Calculations on As substituting for Si at the (011) twin boundary in C54 TiSi2 (one solute atom per 1.13 nm², with a the shortest axis and c the longest) with r²SCAN (remark: not checked against measurements) yield an E_seg at the most stable segregation site, relative to a substitutional site in bulk TiSi2 (negative if bound) of -0.01 eV.